Calculated properties

We ran ωB97X-D3(BJ) on gaseous Cr(CO)4(NCMe)⁺ (quartet, cation of: (acetonitrile)tetracarbonylchromium) (remark: a ground state's spin is unsure) and found that its distance from central Cr to ligand C is 2.027 Å, its internuclear separation R(Cr–N) is 2.128 Å, its smallest C–Cr–C bond angle is 89 degrees, its largest C–Cr–C bond angle is 162 degrees and its θ(C–Cr–N) is 99 degrees.